First-principles data

monoclinic Ge4NiPtRu2 (Pm); TPSSh (remark: doubtful); computed widest DOS gap near the Fermi level EF 0.259 eV; computed E_gap (HOMO-LUMO) 0.259 eV
rhombohedral CdTe7Zn6 (R3m), neutral tellurium vacancy (V_Te) (site 5 of 7), 42-atom simulation cell; HSE06; computed widest DOS gap near the Fermi level EF 1.837 eV; computed E_gap (HOMO-LUMO) 1.837 eV
monoclinic AlGa7P8 (Cm), boron-on-gallium substitution (B_Ga) (site 2 of 7), 14.3% B doping; HSE06; computed widest DOS gap near the Fermi level EF 1.154 eV; computed E_gap (HOMO-LUMO) 1.154 eV
CdZn3S3Te (P3m1), neutral Zn vacancy (site 3 of 6), 48-atom cell; HSE12s (remark: doubtful); computed widest DOS gap near the Fermi level EF 0.906 eV; total magnetic moment per cell 0.326 μB; maximum spin magnetic moment on a single atom 0.047 μB
CdGa5Al5O16 (Cm), neutral O vacancy (site 12 of 12), 27-atom cell; mBJ; computed widest DOS gap near the Fermi level EF 3.100 eV; computed E_gap (HOMO-LUMO) 3.100 eV
Ge8SSe6Te (P1); HSE06 (remark: doubtful); computed widest DOS gap near the Fermi level EF 0.608 eV; computed E_gap (HOMO-LUMO) 0.608 eV
monoclinic GaIn2Se3 (C2/m), neutral indium vacancy (V_In) (next to 1 In and 3 Se), 36-atom simulation cell; HSE06+D3(BJ) (remark: doubtful); computed widest DOS gap near the Fermi level EF 0.846 eV
trigonal Al3As2In3P4 (P3m1); DD-RSH-CAM; computed widest DOS gap near the Fermi level EF 1.791 eV; computed E_gap (HOMO-LUMO) 1.791 eV